Computed values

- Si-centred dangling bond with C₃ back-bonds near the nitrogen-incorporated SiO<sub>2</sub>/4H-SiC polar-face interfaces, 0.7 Å into the 4H-SiC from interface 1, the Si face, (0001), of 4H-SiC against nitrided SiO2, total charge +1, reaction: Si-H → bare Si + H on a nearby anion: r2SCAN + transition-state theory with a kT/h prefactor (remark: one path at one site in one model; the same calculation in HSE06 missed its lab check) base-10 logarithm of the reverse rate constant (s⁻¹) including zero-point energy at 125 °C 4.9, base-10 logarithm of the reverse rate constant (s⁻¹) including zero-point energy at 400 °C 8.4